Simulation summary

trigonal dipraseodymium trioxide [P-3m1]
functional: WC
N(E) within ~0.2 eV of EF: 1.865 states/eV per atom
spin polarisation of the electronic states near the Fermi level: 100 %
highest spin moment of any atom: 1.908 μ_B

alpha-Zr [P63/mmc], neutral Zr interstitial, 36-atom cell, from the pure elements
functional: DFT-PBEsol
formation enthalpy: 3.16 eV

orthorhombic Cd4STe2Se [Pmm2]
functional: PET-OMat-S+D3(BJ) (machine-learned potential)
transverse elastic wave velocity in the polycrystal: 1.546 km/s
Debye temperature (elastic): 165.8 K

orthorhombic dicalcium cuprate [Immm], (010) surface, slab thickness = 3.8 Å
functional: DFT-PBEsol
N(E) within ~0.2 eV of EF: 0.589 states/eV per atom